Calculated properties

| Crystal | Symmetry | Case | Functional | Remark | Result |
|---|---|---|---|---|---|
| Co(CO)3(NO)* → Co(CO)3* + NO* on I-precovered, Si-terminated CoSi2(111) (5.4 I/nm²) | - | slab area 1.12 × 10⁻¹⁴ cm² per cell | harmonic transition-state theory on optB88-vdW//rev-vdW-DF2 | the same calculation in rev-vdW-DF2 missed its lab check on clean surfaces' barriers; only an estimate, as no saddle converged; may be too fast, as any rise to the separated fragments isn't counted | 200 °C forward rate constant, log10(k/s⁻¹) -1.5; 300 °C forward rate constant, log10(k/s⁻¹) 0.8; 400 °C forward rate constant, log10(k/s⁻¹) 2.4; log10 of the reactive uptake coefficient at 300 °C, excluding site blocking by the layer -12.4 |
| fluorinated α-Al2O3 (0001) surface with an F coverage of 10.2 nm⁻² | - | reaction Al* + 3 F* + 3 CF3COOH(g) → Al vacancy + Al(CF3COO)3(g) + 3 HF(g) at a top Al atom (originally bonded to 3 F and 3 O), with surface reconstruction, 1.37 nm² surface cell | HSE06-D3(BJ)//r2SCAN+rVV10 | r2SCAN+rVV10 missed its lab check on which materials etch; the surface has many rebuilt forms, and lower ones may exist | overall reaction energy per removed atom 4.52 eV |
| MgZnO2 (Pmc21) with Zr on 3.12% of the Mg sites (6.6×10²⁰ cm⁻³) | - | ordered alloy, periodic array of neutral dopants, at the undoped r2SCAN lattice, no spin-orbit coupling | r2SCAN meta-GGA | the same calculation in HSE06 missed its lab check | calculated host band gap change from the same number of free electrons alone (jellium countercharge, no dopant atoms) -0.030 eV; absorption-edge blueshift for the pristine host with as many added electrons and a uniform compensating background 1.085 eV; m*e,opt of the undoped host at matched carrier density with jellium compensation 0.504 mₑ; intraband plasma frequency of the pure host at equal electron doping with a homogeneous neutralizing background 1.90 eV |
| gas-phase ligand exchange via proton transfer ScBr3 + (CH3)3CNH2 → Sc((CH3)3CNH)Br2 + HBr | - | - | collision-limit rate theory on CCSD(T)//ωB97X-D3(BJ) | the same calculation in ωB97M-V missed its lab check on rates; no saddle was found, and the real rate may be far lower; the pair may be trapped as a complex | decadic logarithm of an upper limit on the reaction rate constant in cm³ per molecule per second at 100 °C in the high-pressure limit -21.0; decadic logarithm of an upper limit on the reaction rate constant in cm³ per molecule per second at 200 °C in the high-pressure limit -18.9; decadic logarithm of an upper limit on the reaction rate constant in cm³ per molecule per second at 300 °C in the high-pressure limit -17.4; decadic logarithm of an upper limit on the reaction rate constant in cm³ per molecule per second at 400 °C in the high-pressure limit -16.4 |
| the reaction HfH(cyclo[CCHCHCHCH])Cp(NH)Cl* → HfH(cyclo[CCHCHCHCH])(NH)Cl* + (Cp)* on Hf/N-terminated HfN(100) | - | - | optB88-vdW//rev-vdW-DF2 | the same calculation in rev-vdW-DF2 missed its lab check | barrier height from the adsorbed reactant to the transition state 1.50 eV |
| O vacancy near the interface of SiO2 on 4H-SiC, polar (0001)/(000-1) faces | - | 2.6 Å into the amorphous SiO2 from interface 2, the C face, (000-1), of 4H-SiC against SiO2, total charge 0, reaction: Si-Si + H2O → Si-OH + H-Si | r2SCAN+rVV10 | one path at one site in one model; not checked against measurements | energy of the final state with respect to the neutral site plus free H2O -2.24 eV |
| beta-Si3N4 | P6_3/m, hexagonal | Nb replacing Si, charge -1, spin 1, about Cs symmetry, nucleus: N with 2 Si at 1.69 Å and 1 Nb at 2.13 Å, 2.13 Å from the atom with the most spin | HSE06 hybrid DFT | - | nitrogen-14 hyperfine interaction tensor eigenvalue closest to zero -3.34 MHz; intermediate-magnitude principal value of the ¹⁴N hyperfine tensor -3.88 MHz; A(¹⁴N) principal value (largest in magnitude) -4.61 MHz; core contribution to A_iso(¹⁴N) -0.38 MHz |
| SiH3(NiPr2) on fluorinated bixbyite Y2O3(111) (3.1 bridging F/nm²) | - | undissociated, 0.52 molecules/nm² | r2SCAN+rVV10 | - | d_min(N_ads-Y_surf) 2.91 Å; d_min(H_ads-Y_surf) 2.24 Å; d_min(Si_ads-O_surf) 1.71 Å; largest Si-H bond length change upon adsorption 0.125 Å; largest Si-N bond length change upon adsorption 0.071 Å; largest C-N bond length change upon adsorption 0.029 Å |